DFT results

crystal	space group	system	method	remark	result
AlN in the NaCl (B1) structure containing 4.17% magnesium and 4.17% zirconium on the metal sites	-	σ = 0, single SQS configuration, Al44Mg2Zr2N48	DFT (PBEsol)	the same calculation in r2SCAN+rVV10 missed its lab check	relative energy (wurtzite phase = 0) 181.5 meV per formula unit
amorphous Si3N4 surface with 4.3 NH2 nm⁻² and 4.3 NH nm⁻²	-	reaction Ru(tmm)(CO)3 → Ru(tmm)(CO)2* + CO (Ru(tmm)(CO)3 = tricarbonyl(trimethylenemethane)ruthenium) at a full inhibitor layer of 1,2,4-triazole (bound by triazole + NH2* → C2H2N3* + NH3; 3.4 per nm²), less one molecule per cell,, at a gas pressure of 10 Pa, in a 1.16 nm² simulation cell	transition-state theory on ωB97M-V//r2SCAN+rVV10	not checked against measurements; its edge-sharing tetrahedra may be unusually reactive; one patch of a glass that a learned potential made; the slab has a lower form; with estimated vibrations	base-10 logarithm of the per-site net rate in s⁻¹ at 150 °C, assuming no competing reactions -11.8; base-10 logarithm of the per-site net rate in s⁻¹ at 250 °C, assuming no competing reactions -9.6; base-10 logarithm of the per-site net rate in s⁻¹ at 350 °C, assuming no competing reactions -8.1
Rh	Fm-3m	adsorbed atomic O on the (111) surface, unreconstructed, with the B step (close-packed, with a triangular microfacet), on the vicinal (332) surface with terraces 12.3 Å wide, one O per 8.0 Å of step, with O at the step, in an fcc hollow, bonded to 2 Rh of the step's edge and 1 Rh of the terrace	DFT (PBEsol)	not checked against measurements	energy relative to the most stable terrace site -0.18 eV
CaCu2Ge2	I4/mmm	r2SCAN structure	DFT (PBEsol)	-	average Fermi velocity 8.94 ×10⁵ m/s
reaction Al(N(CH3)2)3* + Ti(N(CH3)2)2Cl2* → Al(N(CH3)2)3Cl* + Ti(N(CH3)2)2Cl* on Al-terminated Al3Ti(110)	-	-	RPBE//rev-vdW-DF2	this method puts whole depositions too far uphill	reaction energy at infinite separation of the adsorbed species 0.21 eV
gaseous TiF4(NH3)	-	name: amminetetrafluorotitanium	ωB97M-V//ωB97X-D3(BJ)	-	cation ΔE_relax (neutral geometry → loosely bound fragments) -2.27 eV; ΔE for anion relaxation from the neutral equilibrium structure -0.92 eV
monolayer H-MoTe2 on a polar monolayer of α-In2Se3-type Ga2S3	-	1×1 on 1×1 cells, the polar layer strained to fit, the polar layer's dipole towards H-MoTe2, which lies on its fourfold side	rev-vdW-DF2	not checked against measurements	VBM energy with the top-side vacuum level set to zero -5.099 eV; conduction band edge E_c relative to the vacuum level on the upper side -3.942 eV
aqueous Si–Br bond breaking by H2O with H3PO4 as promoter in Si(SiH3)3–Br (cluster model for Si following halogen-based etching)	-	explicit solvation by 3 further H2O, 1 mol dm⁻³ etchant, by an associative mechanism	ωB97M-V/SMD//B3LYP-D4	this method missed its lab check	free energy of the pre-reaction complex with respect to the isolated reactants at 25 °C 20.6 kJ mol⁻¹; Gibbs energy of the addition intermediate at 25 °C measured from the isolated reactants 23.4 kJ mol⁻¹; G(TS2) − ΣG(isolated reactants) for Si–Br bond breaking with 2 H transfers at 25 °C 27.7 kJ mol⁻¹; product-complex free energy at 25 °C, referenced to the free reactants 16.3 kJ mol⁻¹